Simulation summary

When Ti6NbAl5 (space group P2/m) (at 8 GPa) is calculated with r2SCAN, the density of states within about 0.4 eV of the Fermi level is 0.722 states/eV per atom.
When ScCu2Zn (space group P4/mmm, #123) (P4/mmm configuration, 33% heteroatomic pairs) is calculated with r2SCAN, the density of states within about 0.4 eV of the Fermi level is 0.518 states/eV per atom and the energy relative to the Fm-3m order is 87.61 meV/atom.
We ran PBEsol on In3Bi3Se7S (space group R3m) and found that its density of states within about 0.4 eV of the Fermi level is 0.247 states/eV per atom.
We ran BEEF-vdW on Y4Hf2As5P (space group Cm) (+1.2% uniaxial strain along [010]) and found that its density of states within about 0.4 eV of the Fermi level is 0.292 states/eV per atom.
We ran r²SCAN+SOC on Hf6Zn4CdSi (space group Cmmm) and found that its density of states within about 0.4 eV of the Fermi level is 0.675 states/eV per atom.
We ran r2SCAN on Sn3GeSi8 (space group Cm, #8) and found that its density of states within about 0.4 eV of the Fermi level is 0.092 states/eV per atom.
When CrZn6Ga6 (space group C2/m, #12) is calculated with v2-sregTM, the density of states within about 0.4 eV of the Fermi level is 0.387 states/eV per atom, the spin polarisation near the Fermi level is -8.98 % and the largest spin moment on one atom is 2.849 μB.
When Nb11Ta (space group Cmmm, #65) (P = 9 GPa) is calculated with HSE06, the density of states within about 0.4 eV of the Fermi level is 1.143 states/eV per atom.
We ran r2SCAN on TaMoSi2C4 (space group P3m1, #156) (P3m1 configuration, 10% heteroatomic pairs) and found that its density of states within about 0.4 eV of the Fermi level is 0.347 states/eV per atom and its energy relative to the P3m1 order with 20% unlike pairs is 7.473 meV/atom.
When Nb8AlCr3Mo4 (space group Pm-3m, #221) (using the Nb8Ta3AlMo4 cell parameters) is calculated with PBEsol, the density of states within about 0.4 eV of the Fermi level is 0.995 states/eV per atom.
When BaCaY2O8 (space group Cm) is calculated with LDA, the density of states within about 0.4 eV of the Fermi level is 0.828 states/eV per atom.
When Pu3Sn (space group P4mm) (+1.5% biaxial strain in the (100) plane) is calculated with HSE03 (remark: doubtful: the cells may be in different spin or electronic states, so their differences needn't come from the stated change), the density of states within about 0.4 eV of the Fermi level is 0.720 states/eV per atom.
When Sc3TiC2 (space group P63/mmc, #194) (P = 6 GPa) is calculated with LAK, the density of states within about 0.4 eV of the Fermi level is 0.522 states/eV per atom, the spin polarisation near the Fermi level is -24.47 % and the largest spin moment on one atom is 1.689 μB.
We ran rev-vdW-DF2 on SnMo3SSe7 (space group Pm) (on the lattice of VMo3SSe7) and found that its density of states within about 0.4 eV of the Fermi level is 0.238 states/eV per atom.
When Ir3Fe (space group Cmcm, #63) (+1% equibiaxial strain in (001)) is calculated with r2SCAN, the density of states within about 0.4 eV of the Fermi level is 0.856 states/eV per atom and the largest spin moment on one atom is 3.071 μB.
We ran EV93 on Sc3Fe2Ru6Ni (space group R-3m) and found that its density of states within about 0.4 eV of the Fermi level is 1.087 states/eV per atom, its spin polarisation near the Fermi level is -21.83 % and its largest spin moment on one atom is 2.264 μB.